| compound | space group | case | theory | calculated band gap [eV] |
|---|---|---|---|---|
| tetragonal scheelite bismuth vanadate | - | (110)-plane biaxial strain: -3% | r²SCAN | 2.23 |
| Ge3 S4 Te2 | P3m1 | - | sX-LDA | 0.00 |
| ordered Ge0.25Si0.75 | Pmma | uniaxial strain ∥ [100]: +2%, transverse dimensions constant | CAM-B3LYP | 3.62 |
| ordered Ga0.5Al0.5N | R3m | (0001)-plane biaxial strain: -1% | r²SCAN | 3.26 |
| Mo5Pt3 | Cmmm | on the lattice of Nb5Pt3 | GGA-PBEsol | 0.00 |
| KAg2RhF6 | R-3 | on the lattice of RbAg2RhF6 | sX-LDA | 4.09 |
| Al3 Cu2 Ni1 Ti1 Y2 | Amm2 | - | r2SCAN+rVV10 | 0.00 |
| Al1 B1 N2 | Cm | (100)-plane biaxial strain: -0.5% | LDA | 2.92 |